DFT results

- the Si adatom on Si/W-terminated C11b WSi2(110), ideal cut: DFT (PBEsol) (remark: not checked against measurements; this ideal face wouldn't be stable in equilibrium; may not be converged with the cell's size) E_f,eff (300 °C, stoichiometric bulk reference) -0.28 eV
- Mo adatom on the Si-terminated (101) surface of C11b MoSi2, unreconstructed surface, lowest-energy termination: RPBE (remark: not checked against measurements; this ideal face wouldn't be stable in equilibrium; may not be converged with the cell's size) E_f,eff (300 °C, stoichiometric bulk reference) 1.93 eV
- the Pd adatom on Si-terminated MnP-type PdSi(100), ideal cut: r2SCAN meta-GGA (remark: not checked against measurements; its lowest form is Pd on Si's site plus Si adatom; a lower form of the defect may exist; may not be converged with the cell's size; another, rearranged cut of this plane is lower; this ideal face wouldn't be stable in equilibrium) E_f,eff (300 °C, stoichiometric bulk reference) 0.35 eV